| Formula | Case | Method | Remark | Relative energy of the upright or heaped isomer with respect to the flat-lying isomer [eV] |
|---|---|---|---|---|
| Bi_5/m-HfO2(-111) with 2.3 terminal OH/nm² and 2.3 bridging OH/nm² | unreacted with the surface | r²SCAN+rVV10 | this method missed its lab check; the flat form isn't level | -1.41 |
| 5-atom Mg cluster on α-cristobalite SiO2(101) at 4.9 F nm⁻² | unreacted with the surface | PBEsol | the same calculation in r2SCAN+rVV10 missed its lab check; the flat form may be barely stable, or a saddle; the flat form isn't level | -0.76 |
| a 6-atom Zn cluster on Si(100)-(2×1), with one H on each dimer atom | unreacted with the surface | rev-vdW-DF2 | the same calculation in r2SCAN+rVV10 missed its lab check; a lower flat form between the capping groups may have been missed; another search's cluster is lower in this method; a larger cell may hold a lower, longer shape; rests on an intact structure that is metastable against reacting with the surface; the flat form isn't level | -0.11 |